{"compound": "SrZnF4", "space_group": "I41/a", "system": "(001) surface, 11.6 Å film", "method": "PBEsol", "ionization potential (IP) [eV]": 8.05}
{"compound": "(10-11)-oriented RaSb₂O₆ surface", "space_group": "P-31m, No. 162", "system": "thickness t = 11.0 Å", "method": "r2SCAN+D4", "ionization potential (IP) [eV]": 6.97}